aluminum and tantalum co-doped tetragonal-phase ZrO₂ (P42/nmc), at 12.5% and 12.5% of cation sites, respectively, fully relaxed, single Zr₂₄Al₄Ta₄O₆₄ SQS | r2SCAN+rVV10 (remark: the tetragonal cell is distorted, and is tetragonal only on average) | effective coordination number around Al 4.6 | average first-shell bond length of Al 1.862 Å | effective coordination number around Zr 6.3 | average first-shell bond length of Zr 2.126 Å | effective coordination number around Ta 5.8 | average first-shell bond length of Ta 2.001 Å
tantalum(IV) carbide (TaC) in Fm3̄m, vacancy-assisted Ag migration, on the C sublattice, in a pair with one C vacancy | RPBE on r2SCAN geometries (remark: not checked against measurements; activation energies built on it missed their lab check) | migration energy for three-dimensional diffusion 3.09 eV | highest saddle-point energy for solute jumps, relative to the most stable solute–vacancy pair 2.92 eV
gaseous InMe3(NCMe), name: (acetonitrile)trimethylindium | ωB97X-D3(BJ) | ZPVE 4.157 eV
silicon carbodiimide nitride (Si₂CN₄) in Aea2, In substituting for Si | HSE06 (remark: the carriers may be the host's own; a charge may not be stable; the host's gap may be too narrow; not checked against measurements) | (−1/−3) charge transition level above the VBM 5.29 eV | (−1/−3) charge transition level below the CBM 0.52 eV
Cd on Ga's site in free-standing monolayer GaSe | r2SCAN+rVV10 (remark: such values missed their lab check) | (+1/0) charge transition level above the VBM -0.06 eV | donor ionization energy (+1/0) 2.65 eV | ε(+1/0) vs. vacuum -6.14 eV | acceptor ionization energy (0/−1) 0.82 eV | (0/−1) charge transition level below the CBM 1.77 eV | ε(0/-1) vs. vacuum -5.26 eV
Mo(110) surface, no adsorbates or surface termination groups, reaction Cl* + AlMe2* → AlMe2Cl (ligand's removal by a reducing agent's fragment; following AlMe2Cl → AlMe2* + Cl*; the grafted Al is bonded to three Mo of the surface), surface supercell of 1.12 nm² | rev-vdW-DF2//r2SCAN+rVV10 (remark: not checked against measurements) | barrier height 0.45 eV | overall reaction barrier, maximum energy rise from any state to a subsequent state, including product desorption 2.47 eV
CH₃OH* dissociation to CH₂OH* + H* on Cl/Rh(111) with 6.0 Cl atoms/nm², A = 1.01 nm² | harmonic transition-state theory on r2SCAN+rVV10//rev-vdW-DF2 (remark: the same calculation in rev-vdW-DF2 missed its lab check on clean surfaces' barriers; the slab's lower magnetic state isn't used) | 200 °C forward rate constant, log10(k/s⁻¹) 5.1 | 300 °C forward rate constant, log10(k/s⁻¹) 6.3 | 400 °C forward rate constant, log10(k/s⁻¹) 7.2 | log10 of the reverse reaction rate per site in s⁻¹ at unit coverages and 300 °C 7.5
F-terminated amorphous HfO₂ (6.7 F nm⁻²), reaction F* + aniline → NHPh* + HF, supercell area of 1.19 nm² | r2SCAN+rVV10 (remark: one patch of a glass that a learned potential made; the slab has a lower form) | N–Hf bond length of the newly formed bond in the product 2.33 Å
amorphous SiO₂ with 4.1 OH/nm², MoO2Br2 adsorbed on a full inhibitor layer of (dimethylamino)trimethylsilane (bound by SiMe3(NMe2) + H* → SiC3H9* + C2H7N; 2.8 per nm²), 1.45 nm² periodic slab, gas held at 10 Pa | transition-state theory on rev-vdW-DF2//r2SCAN+rVV10 (remark: not checked against measurements; one patch of a glass that a learned potential made; the slab has a lower form; with estimated vibrations) | log10 of the fractional coverage of physisorbed or chemisorbed intact molecules in equilibrium with the gas at 400 °C, not counting reactions -11.2
extra indium atom in amorphous SiOₓ where x = 1.5, averaged over the lowest-energy site in each cell | DD-PBE0 on r2SCAN geometries (remark: not checked against measurements; the glass is a bond-switching model) | (+1/0) charge transition level above the VBM 3.65 eV
β-Si3N4(0001) with 6.0 NH2 and 6.0 NH per nm², F atom (in C2F3O2, which has no bond to the surface; bonded to C; one of 3 alike) of reacted CF3COOH (split into C2F3O2 (with no bond to the surface) and H (on N)), coverage 0.67 per nm² | HSE06 ΔSCF on r2SCAN+rVV10 geometries (remark: its lab check passed, but had no case like this; other products may be lower) | F 1s core ionization energy (relative to the vacuum level of the surface with no adsorbate, calibrated using one experimental peak) 692.08 eV
the gas-phase reaction Mo((CH3)3CN)2(N(CH3)2)2 → MoH((CH3)3CN)2(N(CH3)2) + CH3NCH2 | RPBE//PBE0-D3(BJ) (remark: not checked against measurements) | enthalpy of reaction at 298 K 106.2 kJ/mol
nickel monoaluminide (NiAl) in Pm3̄m, migration of the Ar interstitial | PBEsol + harmonic transition-state theory on rescaled r2SCAN geometries and vibrations (remark: not checked against measurements; the small cell strains the interstitial, raising its energy; the small cell strains the saddle, raising its energy; most of the impurity would be trapped at vacancies, so a measured diffusivity would be lower) | log₁₀ D (D in m²/s) at 100 °C -9.1 | log₁₀ D (D in m²/s) at 400 °C -8.3 | log₁₀ D (D in m²/s) at 800 °C -7.9 | apparent activation energy of the diffusion coefficient at 400 °C 0.14 eV | log10 D0 (D0 in m²/s, T = 400 °C) -7.2
single Ru adatom at a close-packed step of fcc Co(100) | transition-state theory on RPBE (remark: the same calculation in r2SCAN+rVV10 missed its lab check on barriers; the adatom is metastable, as it's lower once it enters or rearranges the surface) | Γ_hop per path on the terrace at 25 °C 0.15 s⁻¹ | Γ_hop per path on the terrace at 100 °C 69 s⁻¹ | Γ_hop per path on the terrace at 250 °C 75000 s⁻¹ | Γ_hop per path on the terrace at 400 °C 3.6e+06 s⁻¹
InGaZnO₄ (amorphous, low density, 5.53 g/cm³), O atom (bonded to 3 Ga at 1.85 to 2.02 Å), quenched sample no. 8, free of defects | LAK on r2SCAN geometries (remark: such values missed their lab check; a learned potential made the glass) | ¹⁷O quadrupole coupling constant (C_Q) 5.01 MHz
Hf(OEt)4 adsorbed on 4H-SiC(0001), with one OH on each top Si atom, coverage 0.56 per nm², reacted: HfC8H21O4 (with H from the surface, on O) | HSE06-D3//r2SCAN+rVV10 (remark: not checked against measurements; an idealized termination; counts from the monomer, though the vapour can be largely dimers; other products may be lower) | energy change on reactive adsorption of the gas-phase molecule (negative if exothermic) -1.83 eV